Calculated properties

compound, symmetry, theory, result
Dy2SeS2, Immm, r2SCAN+rVV10, crystallographic density D_x 5.73 g/cm3; ΔE vs. competing phases 14 meV per atom
Na2LiAs, P6_3/mmc, r2SCAN+rVV10, crystallographic density D_x 2.50 g/cm3; ΔE vs. competing phases -4 meV per atom; energy of cohesion 2.38 eV per atom
Na2TiCl4, Pbam, r2SCAN+U, crystallographic density D_x 2.44 g/cm3; ΔE vs. competing phases 7 meV per atom
ThI3F, C2/m, rev-vdW-DF2, crystallographic density D_x 6.46 g/cm3